Zr4PdZn [I422, tetragonal] by r²SCAN => reflectivity at 450 nm 52 %, reflectivity at 550 nm 58 %, reflectivity at 633 nm 62 %, reflectivity at 650 nm 63 %
Sr2Ca2Mg [I4/mmm, tetragonal] by r²SCAN => reflectivity at 450 nm 46 %, reflectivity at 550 nm 57 %, reflectivity at 633 nm 66 %, reflectivity at 650 nm 69 %
MgRh3Ir2 [C2/m, monoclinic] by r²SCAN => reflectivity at 450 nm 70 %, reflectivity at 550 nm 71 %, reflectivity at 633 nm 73 %, reflectivity at 650 nm 73 %
Ca2HfRh5Si2 [P4/mbm, tetragonal] by r²SCAN => reflectivity at 450 nm 38 %, reflectivity at 550 nm 43 %, reflectivity at 633 nm 49 %, reflectivity at 650 nm 50 %
SrLaNi4Si2 [P-6m2, hexagonal] by r²SCAN => reflectivity at 450 nm 44 %, reflectivity at 550 nm 51 %, reflectivity at 633 nm 50 %, reflectivity at 650 nm 51 %
Hf4AuZn3 [Pmm2, orthorhombic] by r²SCAN => reflectivity at 450 nm 42 %, reflectivity at 550 nm 44 %, reflectivity at 633 nm 52 %, reflectivity at 650 nm 53 %
Y4GeTe3 [Cmmm, orthorhombic] by r²SCAN+rVV10 => reflectivity at 450 nm 27 %, reflectivity at 550 nm 31 %, reflectivity at 633 nm 30 %, reflectivity at 650 nm 30 %
Li15Ge4 [I-43d, cubic] by r²SCAN => reflectivity at 450 nm 40 %, reflectivity at 550 nm 45 %, reflectivity at 633 nm 39 %, reflectivity at 650 nm 40 %